DFT results

* SrPb2MnCl8 (P2/m): r2SCAN+U+rVV10 shifted to the HSE06 gap direct absorption onset at α = 1 μm⁻¹ 4.67 eV, computed onset–gap separation (E_onset − E_gap) 0.20 eV, direct absorption onset at α = 10 μm⁻¹ 5.06 eV, direct optical absorption coefficient α at λ = 589 nm 0.00 per μm, theoretical maximum power conversion efficiency of a 0.5 μm thick solar cell from direct absorption 0.0 %